DFT results

When CaCu(PO4)(OH) [P212121] is calculated with r2SCAN, the formation energy is -2.2 eV/atom.
When Lu2O2(CO3) (lutetium oxycarbonate) [C2/c] is calculated with HSE06, the theoretical band gap is 6.5 eV.
We ran DD-r2SCANH with spin-orbit coupling on La2O2(CN2) (lanthanum dioxymonocyanamide) [Cmce] and found that its excess of the least direct gap over the band gap by DD-r2SCANH is 0.08 eV.
We ran r2SCAN on PtSbPo [P213] and found that its volume is 25 Å³/atom.
We ran r2SCAN on NaPd3 [Pm-3m] and found that its volume is 16 Å³/atom.
We ran r2SCAN on CsTa2S4 [Pmmn] and found that its theoretical band gap is 0.0 eV.
When the (011) surface of Cs2CuVTe4 [Fddd] is calculated with r2SCAN+rVV10 (remark: perhaps lowered by a distortion), the surface energy is 0.2 J/m2.
When Hf2AuB3(0001) [P-3m1] is calculated with the study of adsorption in HSE06+D4 (starting from r2SCAN's structures), the adsorption energy of H by HSE06+D4 is 0.05 eV, the adsorption energy of CO by HSE06+D4 is -0.61 eV and the adsorption energy of H less that of CO by HSE06+D4 is 0.65 eV.